{"compound": "CuMgS2(100) surface", "space_group": "C2/m, No. 12", "system": "10.0 Å thin film", "method": "MACE-MPA-0 (machine-learned potential)", "surface energy [J/m2]": 0.27}
{"compound": "SrZrO3", "space_group": "Pnma", "system": "(100) surface, 8.8 Å film", "method": "DFT (PBE)", "surface energy [J/m2]": 1.10}
{"compound": "Ta2WCN2(010) surface", "space_group": "Amm2, No. 38", "system": "4.6 Å thin film", "method": "PET-OMAD-S (machine-learned potential)", "surface energy [J/m2]": 3.23}
{"compound": "Sn3Se2Te(11-20) surface", "space_group": "P-3m1, No. 164", "system": "8.7 Å thin film", "method": "PET-OMAD-S (machine-learned potential)", "surface energy [J/m2]": 0.29}
{"compound": "Pb5S3Te2(11-20) surface", "space_group": "R-3m, No. 166", "system": "8.6 Å thin film", "method": "DFT (PBEsol)", "surface energy [J/m2]": 0.34}
{"compound": "CsCl-type TiRu(110) surface", "system": "6.5 Å thin film", "method": "DFT (PBEsol)", "surface energy [J/m2]": 2.84}
{"compound": "hexagonal LaCl3(0001) surface", "system": "8.6 Å thin film", "method": "PET-OMat-S (machine-learned potential)", "surface energy [J/m2]": 0.27}
{"compound": "In2GaAs3(100) surface", "space_group": "Imm2, No. 44", "system": "4.2 Å thin film", "method": "SevenNet-l3i5 (machine-learned potential)", "surface energy [J/m2]": 0.39}
{"compound": "ZrTiC2(010) surface", "space_group": "Pmmn, No. 59", "system": "4.6 Å thin film", "method": "DFT (PBE)", "surface energy [J/m2]": 1.59}
{"compound": "V2AlC MAX phase", "space_group": "P63/mmc", "system": "(10-10) surface, 12.5 Å film", "method": "DFT (r2SCAN)", "surface energy [J/m2]": 3.28}
{"compound": "LiCuS(101) surface", "space_group": "P42/mmc, No. 131", "system": "9.5 Å thin film", "method": "DFT (PBEsol)", "surface energy [J/m2]": 0.32}
{"compound": "LaY(11-20) surface", "space_group": "P-6m2, No. 187", "system": "7.2 Å thin film", "method": "DFT (PBEsol)", "surface energy [J/m2]": 0.95}
{"compound": "NiB", "space_group": "Cmcm", "system": "(001) surface, 10.4 Å film", "method": "DFT (r2SCAN)", "remark": "doubtful: it includes the strain energy of another functional's geometry", "surface energy [J/m2]": 2.66}
{"compound": "InAl2AsSb2", "space_group": "P3m1", "system": "(11-20) surface, 8.7 Å film", "method": "DFT (LDA)", "remark": "doubtful: it includes the strain energy of another functional's geometry", "surface energy [J/m2]": 0.61}
{"compound": "CoPd2Ni(110) surface", "space_group": "Pmmm, No. 47", "system": "8.5 Å thin film", "method": "EAM (force field)", "surface energy [J/m2]": 1.61}
{"compound": "CuPt", "space_group": "P4/mmm", "system": "(110) surface, 3.9 Å film", "method": "DFT (LDA)", "remark": "doubtful: it includes the strain energy of another functional's geometry", "surface energy [J/m2]": 2.37}